crystal  symmetry  functional  cohesive energy Ec including the spin-orbit interaction [eV per atom]
tetragonal lithium hexafluoroplatinate(IV) (Li2PtF6)  #136  r²SCAN  3.87
KNaLaTaO5  P4/nmm  r²SCAN  6.05
monoclinic Zn2Ta2O7  #12  r²SCAN  5.92
Li2HfF6  P-31m  r²SCAN  5.32
triclinic HfZr3O8  #2  r²SCAN  7.55
tetragonal hafnium zirconate (HfZrO4)  #109  r²SCAN  7.56
orthorhombic Ca3WN4  #62  r²SCAN  5.39
triclinic Li2CuW2O8  #2  r²SCAN  5.59
KPt2S3  R-3m  r²SCAN  4.12
orthorhombic CuPtPS2  #36  r²SCAN  4.20
rhombohedral Li8PtO6  #148  r²SCAN  4.12
orthorhombic Ca2TaN3  #36  r²SCAN  5.82